{"compound": "AgBiSF2", "space_group": "Cmcm", "method": "r2SCAN+SOC", "valence-band spin splitting Δv [meV]": 0.00, "α (VB spin splitting) [eV Å]": 0.00, "conduction-band spin splitting [meV]": 0.00, "conduction-band spin-splitting coefficient α [eV Å]": 0.00}
{"compound": "Ca2Sn3O8", "space_group": "C2/m", "method": "r2SCAN+SOC", "valence-band spin splitting Δv [meV]": 0.00, "α (VB spin splitting) [eV Å]": 0.00, "conduction-band spin splitting [meV]": 0.00, "conduction-band spin-splitting coefficient α [eV Å]": 0.00}
{"compound": "Ba2HCl3", "space_group": "Ibam", "method": "r2SCAN+SOC", "valence-band spin splitting Δv [meV]": 0.00, "α (VB spin splitting) [eV Å]": 0.00, "conduction-band spin splitting [meV]": 0.00, "conduction-band spin-splitting coefficient α [eV Å]": 0.00}
{"compound": "C15H8Br2O3", "space_group": "P-1", "method": "r2SCAN+SOC", "valence-band spin splitting Δv [meV]": 0.00, "α (VB spin splitting) [eV Å]": 0.00, "conduction-band spin splitting [meV]": 0.00, "conduction-band spin-splitting coefficient α [eV Å]": 0.00}
{"compound": "BiGaO3", "space_group": "Cm", "method": "r2SCAN+SOC", "valence-band spin splitting Δv [meV]": 18, "α (VB spin splitting) [eV Å]": 0.35, "conduction-band spin splitting [meV]": 22, "conduction-band spin-splitting coefficient α [eV Å]": 0.40}
{"compound": "Rb7H5S", "space_group": "Cmcm", "method": "r2SCAN+SOC", "valence-band spin splitting Δv [meV]": 0.00, "α (VB spin splitting) [eV Å]": 0.00, "conduction-band spin splitting [meV]": 0.00, "conduction-band spin-splitting coefficient α [eV Å]": 0.00}
{"compound": "Lu2MoO6", "space_group": "C2/c", "method": "r2SCAN+SOC", "valence-band spin splitting Δv [meV]": 0.00, "α (VB spin splitting) [eV Å]": 0.00, "conduction-band spin splitting [meV]": 0.00, "conduction-band spin-splitting coefficient α [eV Å]": 0.00}
{"compound": "monoclinic rubidium bichromate", "space_group": "P2_1/c", "method": "r2SCAN+SOC", "valence-band spin splitting Δv [meV]": 0.00, "α (VB spin splitting) [eV Å]": 0.00, "conduction-band spin splitting [meV]": 0.00, "conduction-band spin-splitting coefficient α [eV Å]": 0.00}